| Crystal | Symmetry | Case | Functional | Remark | Calculated band gap without the fault [eV] |
|---|---|---|---|---|---|
| ZnTe | F-43m | antiphase boundary on (110), after sliding sideways from the ideal structure, repeated every 30 Å | TASK on r2SCAN geometries | not checked against measurements | 2.664 |
| indium antimonide | No. 216 | intrinsic SF on (111), biaxially compressed by 2% in the plane, recurring with a period of 54 Å | TASK on r2SCAN geometries | not checked against measurements | 0.473 |
| boron nitride | No. 216 | coherent twin interface on the (111) plane, rotation twin, in-plane biaxial strain of −2%, repeat distance 36 Å along the normal | r²SCAN | not checked against measurements | 4.979 |
| silicon carbide | No. 186 | T2 (I3) stacking fault on (0001), with a periodicity of 50 Å | HSE06 on r2SCAN geometries | - | 3.160 |